{"formula": "Ga2O3 (amorphous)", "case": "Ga atom (bonded to 5 O; 3.42 Å from the defect) at an O vacancy (charge 0; the missing O was bonded to 3 Ga; nearest metals Ga at 1.6 Å, Ga at 1.7 Å, Ga at 1.8 Å, Ga at 3.2 Å and Ga at 3.4 Å)", "xc": "HSE06 on r2SCAN geometries", "remark": "such values missed their lab check; a learned potential made the glass", "⁷¹Ga quadrupolar coupling constant C_Q [MHz]": -11.9}
{"formula": "amorphous Ga-Zn mixed oxide with a molar Ga-to-Zn ratio of 2:1", "case": "Ga atom (bonded to 4 O; 3.27 Å from the defect) at interstitial H (charge -1; as H on metal; nearest metals Ga at 1.6 Å, Ga at 2.7 Å, Zn at 3.0 Å, Zn at 3.0 Å and Ga at 3.1 Å)", "xc": "r²SCAN", "remark": "such values missed their lab check; a learned potential made the glass; usually not the lowest form at this charge", "⁷¹Ga quadrupolar coupling constant C_Q [MHz]": 13.1, "asymmetry parameter η of the electric field gradient tensor": 0.79}
{"formula": "amorphous In-Ga-Zn oxide (In:Ga:Zn = 4:1:1)", "case": "Ga atom (bonded to 5 O; 3.56 Å from the defect) at interstitial H (charge -1; as a hydroxyl; nearest metals In at 2.6 Å, In at 2.7 Å, In at 2.7 Å, In at 2.7 Å and In at 2.7 Å)", "xc": "r²SCAN", "remark": "such values missed their lab check; a learned potential made the glass; the structure isn't a minimum in HSE06; it may ionize in a larger cell; metals trap two of the electrons, and in HSE06 such forms are almost never as stable as charge +1", "⁷¹Ga quadrupolar coupling constant C_Q [MHz]": -12.5, "asymmetry parameter η of the electric field gradient tensor": 0.23}
{"formula": "amorphous In-Ga-Zn oxide (In:Ga:Zn = 1:4:1)", "case": "Ga atom (bonded to 3 O and 1 H; to 4 O without the defect; 1.80 Å from the defect) at an O vacancy holding one H (charge +1; as H on metal; the missing O was bonded to 2 Ga and 1 Zn; nearest metals Ga at 1.9 Å, Ga at 1.9 Å, Zn at 2.3 Å, Zn at 3.6 Å and Zn at 3.7 Å)", "xc": "LAK on r2SCAN geometries", "remark": "such values missed their lab check; a learned potential made the glass", "⁷¹Ga quadrupolar coupling constant C_Q [MHz]": -27.4}
{"formula": "amorphous In-Ga oxide (In:Ga = 1:2)", "case": "Ga atom (bonded to 4 O; 3.53 Å from the defect) at an O vacancy with one H 2.7 Å away (charge -1; as H on metal; the missing O was bonded to 1 In and 2 Ga; the metals nearest to the vacant site are Ga at 0.8 Å, In at 2.3 Å, Ga at 2.8 Å, Ga at 3.2 Å and Ga at 3.5 Å)", "xc": "r²SCAN", "remark": "such values missed their lab check; a learned potential made the glass; metals trap two of the electrons, and in HSE06 such forms are almost never as stable as charge +1", "⁷¹Ga quadrupolar coupling constant C_Q [MHz]": 15.3, "asymmetry parameter η of the electric field gradient tensor": 0.47}
{"formula": "a-In–Ga–Zn–O with cation ratio In:Ga:Zn = 5:1:3", "case": "Ga atom (bonded to 4 O; 2.92 Å from the defect) at interstitial H (charge -1; as H on metal; nearest metals Zn at 1.7 Å, In at 1.9 Å, Zn at 2.5 Å, Ga at 2.9 Å and In at 3.2 Å)", "xc": "r²SCAN", "remark": "such values missed their lab check; a learned potential made the glass; usually not the lowest form at this charge", "⁷¹Ga quadrupolar coupling constant C_Q [MHz]": 9.4, "asymmetry parameter η of the electric field gradient tensor": 0.12}
{"formula": "a-In–Ga–Zn–O with cation ratio In:Ga:Zn = 1:3:2", "case": "Ga atom (bonded to 4 O; 3.66 Å from the defect) at an O vacancy with one H 3.9 Å away (charge -1; as H on metal; the missing O was bonded to 1 Ga and 3 Zn; the metals nearest to the vacant site are Ga at 1.6 Å, Zn at 1.6 Å, Ga at 2.0 Å, Ga at 3.2 Å and Ga at 3.3 Å)", "xc": "LAK on r2SCAN geometries", "remark": "such values missed their lab check; a learned potential made the glass; it may ionize in a larger cell; metals trap two of the electrons, and in HSE06 such forms are almost never as stable as charge +1", "⁷¹Ga quadrupolar coupling constant C_Q [MHz]": 14.0}
{"formula": "amorphous Ga-Zn mixed oxide with a molar Ga-to-Zn ratio of 5:1", "case": "Ga atom (bonded to 5 O; 3.74 Å from the defect) at interstitial H (charge +1; as a hydroxyl; nearest metals Ga at 2.5 Å, Ga at 2.5 Å, Ga at 2.8 Å, Zn at 3.1 Å and Zn at 3.3 Å)", "xc": "r²SCAN", "remark": "such values missed their lab check; a learned potential made the glass", "⁷¹Ga quadrupolar coupling constant C_Q [MHz]": -21.4, "asymmetry parameter η of the electric field gradient tensor": 0.47}
{"formula": "amorphous In-Ga-Zn oxide (In:Ga:Zn = 2:3:1)", "case": "Ga atom (bonded to 4 O; 2.93 Å from the defect) at an O vacancy holding two H (charge +2; as one H on metal and a hydroxyl; the missing O was bonded to 2 In and 1 Ga; nearest metals Ga at 1.8 Å, In at 2.1 Å, In at 2.5 Å, Ga at 2.9 Å and Zn at 3.1 Å)", "xc": "r²SCAN", "remark": "such values missed their lab check; a learned potential made the glass", "⁷¹Ga quadrupolar coupling constant C_Q [MHz]": 8.4, "asymmetry parameter η of the electric field gradient tensor": 0.62}
{"formula": "amorphous In-Ga mixed oxide with a molar In-to-Ga ratio of 1:5", "case": "Ga atom (bonded to 5 O; 3.38 Å from the defect) at an O vacancy (charge +2; the missing O was bonded to 3 Ga; nearest metals Ga at 2.0 Å, Ga at 2.0 Å, Ga at 2.3 Å, Ga at 2.8 Å and Ga at 3.0 Å)", "xc": "r²SCAN", "remark": "such values missed their lab check; a learned potential made the glass", "⁷¹Ga quadrupolar coupling constant C_Q [MHz]": 22.1, "asymmetry parameter η of the electric field gradient tensor": 0.19}
{"formula": "a-In–Ga–Zn–O with cation ratio In:Ga:Zn = 1:2:1", "case": "Ga atom (bonded to 4 O at 1.82 to 1.88 Å), non-defective cell, melt-quench realization 6", "xc": "LAK on r2SCAN geometries", "remark": "such values missed their lab check; a learned potential made the glass", "⁷¹Ga quadrupolar coupling constant C_Q [MHz]": 14.0}
{"formula": "a-In–Ga–Zn–O with cation ratio In:Ga:Zn = 3:2:1", "case": "Ga atom (bonded to 5 O; 2.56 Å from the defect) at interstitial H (charge -1; as a hydroxyl; nearest metals Ga at 2.6 Å, In at 2.7 Å, In at 2.8 Å, In at 3.0 Å and In at 3.4 Å)", "xc": "HSE06 on r2SCAN geometries", "remark": "such values missed their lab check; a learned potential made the glass; it may ionize in a larger cell; metals trap two of the electrons, and in HSE06 such forms are almost never as stable as charge +1", "⁷¹Ga quadrupolar coupling constant C_Q [MHz]": -28.4}